Calculated properties

Task: estimate the r2SCAN result for Sc substituting for Ca (15-fold site) in Ca3Cu8Ga3 in P-1 (1 in 6).
Answer: substitution energy -0.59 eV

Q: What does OFR2 give for a neutral vacant tungsten site in W2Mo13 in P-1, #2 (calculated in a cell of 30 atoms)?
A: The N(E) within ~0.4 eV of EF is 0.648 states/eV per atom.